DFT results

PET-MAD-S 1.6 (machine-learned potential) predicts that BC2V6 (space group R-3) has a ΔH_f of -0.5 eV atom⁻¹.
optPBE-vdW predicts that the Ag-In-Sn compound Ag5In2Sn2 (space group P-1) (remark: doubtful: it includes the strain energy of another functional's geometry) has a ΔH_f of 0.1 eV atom⁻¹.
DFT (LDA) gives the copper gallium germanide Cu8GaGe2 (space group Immm) (remark: doubtful: it includes the strain energy of another functional's geometry) a ΔH_f of 0.1 eV atom⁻¹.
r2SCAN+rVV10 predicts that a C-for-N substitution (CN) (next to 2 Al, 1 Ga and 1 In) in ordered In0.2Ga0.2Al0.6N (space group Cm) (1 in 15) has an energy of substitution of 4.1 eV.
DFT-HSE06 predicts that a (110)-oriented surface of titanium palladium silicide TiPdSi (space group Pnma) (6.4 Å film) (remark: doubtful: it includes the strain energy of another functional's geometry) has a surface energy per unit area of 2.2 J/m^2.
PET-OMAD-S (machine-learned potential) predicts that CaYRhGa (space group Amm2) has a ΔH_f of -0.6 eV atom⁻¹.
PET-OMat-S (machine-learned potential) gives the Ti-Pd-Zn compound TiPd3Zn2 (space group P4/mmm) a ΔH_f of -0.6 eV atom⁻¹.
DFT-PBEsol gives the Nb-Au compound NbAu2 (space group Cmcm) a lowest optical phonon frequency at Γ (imaginary shown as negative) of 69.81 1/cm.
DFT-HSE06 predicts that neutral Zn on the Pd site (ZnPd) in Sr-Pd-Zn-Ga compound SrPdZnGa2 (space group I-4m2) (25-atom cell, from the pure elements) (remark: doubtful: it includes the strain energy of another functional's geometry) has a formation enthalpy of 0.9 eV.
DFT-r2SCAN gives a Sc-for-Hf substitution (ScHf) in ordered Hf0.5Ti0.5Te2 (space group Imma) (1 in 4) a lattice constant a of 7.910 Å, a b of 8.122 Å, a cell length c of 11.35 Å, a mean distance between the dopant and its 6 nearest neighbours of 2.907 Å and a change in average atomic volume of 0.205 %.
DFT-PBEsol predicts that a film, in (110) orientation, of Ir-Co-Al compound Ir5CoAl4 (about 8 Å thick) has a work function Φ of 5.1 eV.
MS-PBEl gives the tin silicide Sn3Si4 (space group C2/m) a DOS near E_F (about ±0.4 eV) of 0.028 states/eV per atom.
MACE-MPA-0 (machine-learned potential) predicts that Hf3Co2Zn3 (space group P-62m) has a c44 of 68.48 GPa, a Voigt-Reuss-Hill Poisson ratio ν_VRH of 0.311, a polycrystalline longitudinal elastic wave velocity v_l of 4.219 km/s, a polycrystalline transverse sound velocity of 2.207 km/s and a Debye temperature from elastic constants of 289.9 K.
MACE-MPA-0 (machine-learned potential) predicts that a (10-10)-oriented surface of Y-Pt-Au-In compound Y3PtAu2In3 (space group P-62m) (19.9 Å film) has a surface energy per unit area of 1.1 J/m^2.
DFT-HSE06 predicts that the iron hafnium fluoride Fe2HfF8 (space group I-42m) has a max. atomic spin moment m_s of 3.606 Bohr magnetons.
SevenNet-0 (machine-learned potential) gives a (110)-oriented surface of CsPSSe2 (space group Immm) (22.7 Å film) a surface energy per unit area of 0.0 J/m^2.
DFT-r2SCAN gives a film, in (001) orientation, of Ni-Cu compound NiCu (about 12 Å thick, with Mn for the outermost Cu) a net spin moment of 0.8 Bohr magnetons per atom.
DFT-r2SCAN gives a (0001)-oriented surface of Pt-In compound Pt3In (space group P63/mmc) (11.5 Å film) a work function Φ of 5.1 eV.
DFT-PBEsol predicts that the cobalt hafnium silicide Co2Hf3Si4 (space group C2/m) has a DOS near E_F (about ±0.4 eV) of 0.565 states/eV per atom.
r2SCAN+D3(BJ) gives a (001)-oriented surface of potassium sodium zinc selenide KNaZnSe2 (space group C2/c) (5.4 Å film) a theoretical minimum direct energy gap of 2.526 eV.
DFT-HSE06 gives a neutral H interstitial defect (H_{i}) in V-Mn-Co compound V6MnCo (space group P4/mmm) (32-atom cell, from the pure elements) (remark: doubtful: it includes the strain energy of another functional's geometry) a formation enthalpy of -0.1 eV.
HSE06+D3(BJ) gives Pt3S3Se5Ti (space group Cm) a theoretical max. energy gap near E_F of 0.201 eV and a theoretical energy of the lowest unoccupied state relative to the highest occupied state of 0.201 eV.
HSE12s predicts that a (10-10)-oriented surface of In-Bi compound In5Bi (space group R32) (9.9 Å film) has a theoretical band-gap energy of 0.0 eV.
PET-OMat-S (machine-learned potential) gives neutral Ti on the Hf site (TiHf) (site 2 of 2) in ordered Hf0.75Ti0.25C (space group Pmmm) (32-atom cell, from the pure elements) a formation enthalpy of 0.5 eV.